Calculated properties

## underdense amorphous InGaZnO$_{4}$ of density 5.53 g/cm³, In atom (neighbours O at 2.15, 2.15, 2.18, 2.22, 2.30 and 2.45 Å; H at 2.15 Å; nearest metal Zn at 2.93 Å; 2.15 Å from the defect) at interstitial H (charge 0; as H on metal; nearest metals Zn at 1.8 Å, In at 2.2 Å, In at 3.0 Å, Zn at 3.1 Å and Zn at 3.3 Å)
r2SCAN results
remark: a learned potential made the glass; the structure isn't a minimum in HSE06; this method's Ga and In couplings were 30 to 70% too small in two measured radicals; the isotropic part lacks core polarization; this form is never the stable one in HSE06
isotropic part of the ¹¹⁵In hyperfine tensor: -163 MHz
smallest-magnitude eigenvalue of the In-115 hyperfine matrix: -147 MHz
¹¹⁵In A-tensor principal value (middle by absolute value): -170 MHz
¹¹⁵In HFCC (largest-magnitude principal component): -172 MHz